crystal  space group  system  method  remark  result
SrTaIr  P4/nmm  -  HSE12s  -  average DOS within approximately ±0.2 eV of the Fermi level 0.582 states/eV per atom
CsCl-type FeSi  -  -  r2SCAN  -  V/N 10.2 Å3/atom
wolframite-type NiMoO4  -  under biaxial strain of -1% in the (010) plane  r2SCAN  not the ground state  min. optical phonon freq. at Γ (imag. as negative) 111.3 cm-1
ZnHfN2  I-42d  under biaxial strain of +1.6% in the (001) plane  mTASK  -  computed band gap 3.34 eV
CaSF  C2/m  fixed BaSF cell  HSE06  without LO-TO splitting  highest-frequency Γ mode without LO–TO splitting 499 cm-1
La2IrNi2  Immm  -  vdW-DF-C09  -  V/N 18.9 Å3/atom
Cs3Rb3Zn2HgTe3  Imm2  -  r2SCAN  -  D_calc 4.426 g/cc; avg. NN distance r_NN 3.813 Å; lattice constant a 6.233 Å; b-axis lattice constant 18.70 Å; c 8.817 Å; mean interatomic distance between mercury and its 8 nearest neighbouring atoms 3.819 Å
Ti2Se  P63/mmc  -3.6% biaxial strain in the (0001) plane  PBEsol  -  average DOS within approximately ±0.2 eV of the Fermi level 0.503 states/eV per atom; strain energy 29.88 meV per atom; mean in-plane stress (negative in compression) -8.464 GPa
Al2Sn2Se3S  Fmm2  uniaxial strain ε = -1.5% along [010]  r2SCAN  -  average DOS within approximately ±0.2 eV of the Fermi level 0.245 states/eV per atom; strain energy 0.508 meV per atom; uniaxial normal stress (compression negative) -0.451 GPa
ZrWCoSi2  I-4m2  -  HSE06  doubtful  G_VRH 87.74 GPa; modulus of elasticity (Hill average) 226.9 GPa; second-order elastic constant C11 257.2 GPa; second-order elastic constant C12 175.9 GPa; second-order elastic constant C13 115.5 GPa; second-order elastic constant C33 317.2 GPa
ZnY3N  Pmmm  -  r2SCAN  -  V/N 21.7 Å3/atom
Al4NP2As  P-4m2  -  r2SCAN  -  formation energy per atom -0.71 eV atom⁻¹